According to r²SCAN+SOC, a neutral Ru vacancy in RuIr5 (Cmmm) (36-atom cell) has a D(E) averaged from about 0.4 eV below to about 0.4 eV above E_F of 0.906 states/eV per atom.
According to r2SCAN meta-GGA, Pt3SeTe5(10-10) surface (P31m) (6.0 Å thick film) has a surface energy per unit area of 0.82 J/m².
At the N12 level, a (001) film of CaPd2Sn (about 11 Å thick (on the ordered crystal's own axes)) shows an E_vac − E_F of 2.61 eV.
According to PET-OMat-S (machine-learned potential), Mn7Nb6 (R-3m) has a lowest Γ-point phonon frequency excluding acoustic modes (imaginary reported as negative) of 73.03 1/cm.
According to r2SCAN meta-GGA, Cu2SiSe3(010) surface (Cc) (11.6 Å thick film) has an ionization potential (IP) of 5.29 eV.
At the GGA-PBEsol level, the (010) surface of Ag3BrI2 (Imm2) (6.7 Å film) shows a surface energy per unit area of 0.10 J/m².
According to PBEsol+DMFT, Ta substituting for Nb in NbWV2S8 (P3m1) (1 in 4) has a largest lasting magnetic moment of any d shell in the paramagnetic regime of 0.526 μ_B and a largest equal-time local magnetic moment of any d shell of 1.821 μ_B.
At the GGA-PBEsol level, Sr_Y in Ga3Pt3Y (R-3) (substituted fraction x = 1/4) shows a lattice parameter a of 6.807 Å, a lattice constant c of 18.29 Å, an average distance from the dopant site to its 12 nearest neighbors of 3.055 Å and a change in average atomic volume of 1.732 %.
According to OFR2, Cd substituting for Hf in AlB2-type HfB2 (P6/mmm) (1 in 8) has a D(E) averaged from about 0.4 eV below to about 0.4 eV above E_F of 0.126 states/eV per atom.
According to r2SCAN meta-GGA, B substituting for Al (site 2 of 2) in Sc2InAl3N6 (P-3m1) (1 in 12) has an energy of substitution of 4.47 eV.
At the GGA-PBEsol level, Be_B in BaB2VO6 (R-3) (substituted fraction x = 1/8) shows an energy of substitution of 0.31 eV.
At the HSE06 hybrid DFT level, K_Mo in molybdenum monophosphide (P3m1) (substituted fraction x = 1/18) shows an energy of substitution of 5.93 eV.